Calculated properties

DFT-HSE06 predicts that an aluminum–aluminum defect pair (AlHf–AlHf) in ferroelectric orthorhombic HfO2 (charge -1, spin 1/2, about C1 symmetry, nucleus: Hf with 7 O at 2.05 to 2.31 Å, 3.56 Å from the atom with the most spin) (remark: this charge is never the stable one; the electron may be partly the host's own; the isotropic part lacks core polarization) has a ¹⁷⁷Hf A-tensor eigenvalue of smallest magnitude of -6.61 MHz, a principal component of A(¹⁷⁷Hf) with the second-largest magnitude of -7.87 MHz and a principal component of A(¹⁷⁷Hf) with the largest absolute value of -7.95 MHz.